Computed values

a-InGaZnO4, Ga atom (bonded to 4 O; to 5 O without the defect; 3.59 Å from the defect) at an O vacancy holding one H (charge +1; as H on metal; the missing O was bonded to 3 In and 1 Zn; nearest metals Zn at 2.1 Å, In at 2.1 Å, In at 2.6 Å, In at 2.8 Å and Ga at 3.0 Å) by r²SCAN (remark: not checked against measurements; a learned potential made the glass; the structure isn't a minimum in HSE06; without the cell's charged background, about 0.2 eV higher per unit of positive charge; with the core hole its sign may differ) => Ga 1s binding energy shift without final-state effects, relative to the Ga average in the defect-free film 0.25 eV, initial-state gallium 1s core-electron binding energy minus that of the same atom without the defect 0.14 eV
SiHI2* → SiI2* + H* on the Si-terminated (10-11) surface of hexagonal MoSi2 by r²SCAN+rVV10//rev-vdW-DF2 (remark: the same calculation in rev-vdW-DF2 missed its lab check; the surface itself rearranges; an adsorbate has partly split; the saddle has no imaginary mode on a rigid slab; the barrier may be too low, as DFT didn't follow the whole path) => activation energy from the adsorbed reactant 0.27 eV
hydrogen interstitial near the heterointerface of an amorphous HfO2 film on amorphous InGa3Zn2O8, 1.4 Å from interface 1 in a-InGa3Zn2O8, bonded to 1 O for q = +1 and to 1 In + 1 Zn for q = -1 by HISS (remark: one site in one model; includes a wider rearrangement of the stack; the same calculation in HSE06 missed its lab check) => effective electron correlation energy, U_eff, of the defect in charge state 0 -4.31 eV
isolated Xe⁰–W⁰ atom pair, most stable electronic state found by scalar-relativistic r²SCAN => ΔE from the lowest to the next-lowest electronic configuration found at R = 2 Å 0.55 eV, ΔE from the lowest to the next-lowest electronic configuration found at R = 2.2 Å 0.03 eV, ΔE from the lowest to the next-lowest electronic configuration found at R = 2.4 Å 0.44 eV, ΔE from the lowest to the next-lowest electronic configuration found at R = 2.6 Å 0.67 eV, ΔE from the lowest to the next-lowest electronic configuration found at R = 2.8 Å 0.78 eV, ΔE from the lowest to the next-lowest electronic configuration found at R = 3 Å 0.80 eV